DFT results

Formula, Symmetry, Case, Theory, Remark, Result
free pair of neutral hydrogen and rhodium atoms, -, "lowest-lying state found, taken as positive with the positive pole at Rh", scalar-relativistic r2SCAN, -, μ at 1.2 Å separation 1.41 D; μ at 1.3 Å separation 1.59 D
gas-phase dissociation Mo(CNMe)⁻ → Mo⁻ + CNMe, -, CNMe: methyl isocyanide, ωB97M-V//ωB97X-D3(BJ), not checked against measurements; spin-contaminated, dissociation energy D_0 0.69 eV
"methylated a-SiO2 representing SiOCH, with surface densities of 2.8 nm⁻² for Si-CH3 and 1.4 nm⁻² for OH", -, "reaction O-H* + Si2H6 → O-SiH3* + SiH4, in-plane cell area 1.45 nm²", r2SCAN+rVV10, one patch of a glass that a learned potential made; the slab may have a lower form, Si–O bond length of the newly formed bond in the product 1.64 Å
"bare Si(100), with buckled dimers (p(2×2))", -, "one impact of a neutral 35 eV Ar atom, incident along the normal, aimed at a point 0.1 Å from the highest Si atom, on a line that passes 0.10 Å from Si at the top and 1.82 Å from Si 1.4 Å below the top, slab at 0 K, depths below the host's highest atom, negative above it", r2SCAN molecular dynamics, "one trajectory, not a mean", projectile's kinetic energy 1 fs into the simulation 34.99 eV; projectile's kinetic energy 6 fs into the simulation 34.82 eV; projectile's kinetic energy 11 fs into the simulation 33.91 eV; projectile's kinetic energy 16.2 fs into the simulation 31.05 eV; projectile's kinetic energy 22 fs into the simulation 13.99 eV; projectile's kinetic energy 42 fs into the simulation 0.74 eV
[In(C6H5O)(H2O)5]²⁺ in aqueous solution, -, "octahedral, singlet, ligand bound by 1 phenolic O; ligand, in any protonation state: phenolate", ωB97M-V/SMD//B3LYP-D4 with 12 explicit outer waters, -, net IAO charge on the outer-sphere waters 0.69 e
vapor-phase conversion of IrCl3 into IrH2Cl3 via H2 oxidative addition, -, -, transition-state theory with Eckart tunneling on PW6B95-D3(BJ)//ωB97X-D3(BJ), "the same calculation in ωB97M-V missed its lab check on rates; a lower saddle may exist; needs a change of spin, so may be far slower; overstated, as the saddle lies below the reactants; may be far slower at low pressure; strong spin-orbit coupling is left out", base-10 logarithm of the bimolecular rate constant in cm³ molecule⁻¹ s⁻¹ for the triplet path at 100 °C in the high-pressure limit -10.6; base-10 logarithm of the bimolecular rate constant in cm³ molecule⁻¹ s⁻¹ for the triplet path at 200 °C in the high-pressure limit -10.7; base-10 logarithm of the bimolecular rate constant in cm³ molecule⁻¹ s⁻¹ for the triplet path at 300 °C in the high-pressure limit -10.8; base-10 logarithm of the bimolecular rate constant in cm³ molecule⁻¹ s⁻¹ for the triplet path at 400 °C in the high-pressure limit -10.8
GaN, -, "substitutional Sr impurity at the Ga site, most stable geometry for each charge state", r2SCAN, not checked against measurements, "Ω_rel for q = -1 with EF at the valence-band maximum 15.6 Å^3; ΔV_rel (q = -1, EF = EC) 9.9 Å^3; dΔE_f/dε for (001) in-plane biaxial strain (positive in tension), q = -1, εF = 0 at the VBM -299 meV/%; strain sensitivity of the charged-state formation energy at the VBM, q = -1, uniaxial tensile stress along [100], signed per unit tensile strain -101 meV/%"
"InGaZnO4 (amorphous, low density, 4.75 g/cm³)", -, "O atom (bonded to 3 In and 1 Ga; 2.74 Å from the defect) at an O vacancy holding two H (charge +2; as one H on metal and a hydroxyl; the missing O was bonded to 2 In, 1 Ga and 1 Zn; nearest metals Ga at 1.9 Å, In at 2.2 Å, In at 2.6 Å, Zn at 2.6 Å and Zn at 3.5 Å)", HSE06 on r2SCAN geometries, such values missed their lab check; a learned potential made the glass, C_Q(¹⁷O) 2.82 MHz
a free-standing (100) film of 2 cation layers cut from polar orthorhombic (Pca21) Hf0.5Zr0.5O2, -, "polar axis c, Hf and Zr in alternate planes, with 2 H2O taken up on each face per 26 Å² cell", HSE06 on r2SCAN+rVV10 geometries, not checked against measurements; sensitive to the arrangement of H; the k-mesh can miss a band edge, ionization potential E_vac − E_VBM at the positively polarized surface 7.02 eV; ionisation energy I of the surface with negative bound charge 7.18 eV; E_vac − E_CBM at the positive polar face 1.01 eV; electron affinity of the negative polar surface 1.17 eV; calculated electronic band gap (counting any surface states) 6.01 eV
a-HfO2 with an OH site density of 6.7 sites/nm², -, "reaction Hf(NMe2)4 → HfC8H24N4(H)* (in which the surface's O-H bond parts, with what it took from the surface in brackets; Hf(NMe2)4 = tetrakis(dimethylamido)hafnium) at a full inhibitor layer of (dimethylamino)trimethylsilane (bound by SiMe3(NMe2) + H* → SiC3H9* + C2H7N; 2.5 per nm²), less one molecule per cell,, 1.19 nm² supercell, gas pressure 10 Pa", transition-state theory on rev-vdW-DF2//r2SCAN+rVV10, "not checked against measurements; from a constrained structure, not a true saddle; one patch of a glass that a learned potential made; with estimated vibrations", "log k (base 10, k in s⁻¹) for the surface reaction from the adsorbed state at 250 °C 6.7"
P–CF3 bond cleavage in gas-phase P(CF3), -, -, CCSD(T)//ωB97X-D3(BJ), not checked against measurements, BDE(0 K) 2.54 eV
Li2AgPb, F-43m, DFT-r2SCAN optimised crystal structure, LAK, -, Fermi velocity averaged over the Fermi surface 10.9 ×10⁵ m/s
gaseous ScCl3(AsH3), -, name: (arsine)trichloroscandium, ωB97M-V without VV10//ωB97X-D3(BJ), -, dipole moment μ 4.19 D
reaction Ti(N(CH3)2)3(Cp)* → Ti(cyclo[CCHCHCHCH])(N(CH3)2)3* + H* on N/Ti-terminated TiN(100), -, -, RPBE//rev-vdW-DF2, -, transition-state energy referenced to the vapor-phase reactant 2.74 eV
"amorphous mixed oxide of indium, gallium and zinc in the atomic proportions 2:1:3", -, "O atom (bonded to 2 In and 1 Ga at 1.84 to 2.28 Å), quenched sample no. 2, free of defects", LAK on r2SCAN geometries, "such values missed their lab check; a learned potential made the glass; the sign means little, as η is near 1", C_Q(¹⁷O) -3.75 MHz
perovskite cell of 4 SrTiO3 units with co-substitution of 1 Sr by La and 1 Ti by Al, -, "(110) film, 0% biaxial misfit strain, most stable of the configurations tested, P1 phase, pseudocubic frame with a ≤ b, mechanically clamped single domain at 0 K", LDA, "the same calculation in r2SCAN+rVV10 missed its lab check; for one orientation of the dopants; seems to include a switch that may be irreversible; the cell is polar, so this may be a frozen ferroelectric's response; r2SCAN+rVV10 missed a lab check of how strain shifts anatase's soft mode; omits the quantum motion that keeps real SrTiO3 non-polar", out-of-plane ΔP at 1 MV/cm (softer polarity) 12.76 μC/cm2; energy-storage density W at 1 MV/cm normal to the film in the softer sense 4.82 J/cm³